When a (11-20)-oriented surface of TlPbCsCl₆ (P312, trigonal) (10.8-Å-thick slab) is calculated with PBEsol, the calculated direct gap Eg,dir is 2.221 eV.
We ran r2SCAN on an Y dopant on a La site (YLa) in AgLaSrSe₃ (C2/m, monoclinic) (1/6 substitution) and found that its substitution energy E_sub is 0.2 eV.
When LiBa2AgP2 (P-6m2) is calculated with SevenNet-0+D3(BJ) (machine-learned potential), the V/N is 25 Å3/atom.
We ran optB86b-vdW on SnNiHf₄ (P4/mcc, tetragonal) and found that its N(E) within ~0.4 eV of EF is 1.101 states/eV per atom.
When the (100) surface of In3AsSSe2 (Pmn21) (10.3 Å film) is calculated with r2SCAN+D3(BJ)-ATM (remark: doubtful: it includes the strain energy of another functional's geometry), the specific surface energy is 0.5 J/m².
When a neutral La vacancy in LaHfGe3 (P63/mmc) (30-atom cell, from the pure elements) is calculated with r2SCAN, the defect formation energy is 5.1 eV.
We ran LDA on the (010) surface of K2CuNbSe4 (Fddd) (16.7 Å film) and found that its ionization energy is 4.7 eV.
When Cd2Zn3Se2Te3 (Cm) is calculated with r2SCAN+D3(BJ), the electron effective mass m* is 0.10 m₀.